First-principles data

Formula  Symmetry  Case  Theory  Calculated minimum direct band gap [eV]
LuTlS<sub>2</sub>  R-3m  on the lattice of LuTlSe2  DFT-LDA  2.104
Mg<sub>2</sub>Cd<sub>3</sub>Se<sub>5</sub>  R3m  -  HSE06 hybrid DFT  2.067